First-principles data

Within r2SCAN+rVV10 with PBEsol's Born charges and ε∞, rutile TiO2 with 2 Ga for Ti and 1 O vacancy in 8 formula units (lowest arrangement found, stress-free, space group P1, the ideal rutile cell's axes a ≤ b, single domain at 0 K and fixed strain) (remark: this method missed its lab check; a very soft mode makes the permittivity uncertain along one axis; functionals disagree on whether it's polar; the cell is polar, so this may be a frozen ferroelectric's response; undoped rutile TiO2 comes out much too soft) is found to have a lowest principal static dielectric constant of 52.3, a principal static dielectric constant ε_2 (ε_1 ≤ ε_2 ≤ ε_3) of 87.1 and a maximum principal static relative permittivity of 377. rutile TiO2 codoped with 1 Sc_Ti and 1 F_O per 8 f.u. (lowest arrangement found, stress-free, space group Imm2, the ideal rutile cell's axes a ≤ b, single domain at 0 K and fixed strain) was studied in DFT-LDA (remark: the same calculation in r2SCAN+rVV10 missed its lab check; undoped rutile TiO2 comes out much too soft), where its lowest principal static dielectric constant equals 74.6, its principal static dielectric constant ε_2 (ε_1 ≤ ε_2 ≤ ε_3) equals 88.0 and its maximum principal static relative permittivity equals 114.